r²SCAN predicts that orthorhombic BaPd4B in Pnma, orthorhombic (r2SCAN structure, axes b < a < c) has a Sharvin conductance per unit area through the (001) plane of 0.157 ×10¹⁵ S/m², a Sharvin conductance per unit area through the (100) plane of 0.338 ×10¹⁵ S/m², a Sharvin conductance per unit area through the (010) plane of 0.232 ×10¹⁵ S/m², a Sharvin conductance per unit area through the (110) plane of 0.277 ×10¹⁵ S/m², a Sharvin conductance per unit area through the (101) plane of 0.308 ×10¹⁵ S/m² and a Sharvin conductance per unit area through the (011) plane of 0.222 ×10¹⁵ S/m². GGA-PBEsol gives orthorhombic K6ZnBi5 in Pmmn, orthorhombic (r2SCAN structure, axes a < c < b) (remark: without dispersion, so weakly bound layers or chains may lie too far apart; its Fermi surface is small, so slight doping could change this greatly) a Sharvin conductance per unit area through the (001) plane of 0.00509 ×10¹⁵ S/m², a Sharvin conductance per unit area through the (100) plane of 0.0935 ×10¹⁵ S/m², a Sharvin conductance per unit area through the (010) plane of 0.00727 ×10¹⁵ S/m², a Sharvin conductance per unit area through the (110) plane of 0.0880 ×10¹⁵ S/m², a Sharvin conductance per unit area through the (101) plane of 0.0844 ×10¹⁵ S/m² and a Sharvin conductance per unit area through the (011) plane of 0.00654 ×10¹⁵ S/m².